Crystal & Symmetry & Case & Method & Remark & Relative energy ΔE with respect to the most favorable terrace site [eV] \\
\hline
Cu & #225 & atomic sulfur adsorbed on the (111) surface, unreconstructed vicinal (557) surface with A-type steps (close-packed, square microfacet), terrace width 12.4 Å, one S per 7.6 Å of step length, S in the hcp hollow site at the terrace center, bound to 3 terrace Cu atoms & RPBE on rescaled PBEsol geometries & not checked against measurements & 0.10 \\
Pt & #225 & atomic hydrogen adsorbed on the (111) surface, hcp-hollow adsorption of H at a close-packed step (type B, triangular microfacet), binding to 1 Pt in the edge row and 2 in the terrace, H–H spacing 8.3 Å along the step, unreconstructed vicinal (332) with 12.8 Å terraces & r2SCAN+rVV10 on rescaled PBEsol geometries & not checked against measurements & 0.15 \\
Ru & #194 & atomic nitrogen adsorbed on the (0001) surface, unreconstructed vicinal (01$\bar{1}$9) surface, alternating A and B steps, mean terrace width 10.5 Å, one N per 8.1 Å of step, N in an hcp site at the close-packed A step (square microfacet), bound to 2 step-edge and 1 terrace Ru atoms & DFT (PBEsol) & not checked against measurements & -0.05 \\
Ag & Fm-3m & adsorbed atomic Cl on the (111) surface, unreconstructed, with the B step (close-packed, with a triangular microfacet), on the vicinal (332) surface with terraces 13.2 Å wide, one Cl per 8.6 Å of step, with Cl at the step, in an hcp hollow, bonded to 1 Ag of the step's edge and 2 Ag of the terrace & r2SCAN+rVV10 on rescaled PBEsol geometries & not checked against measurements & -0.03 \\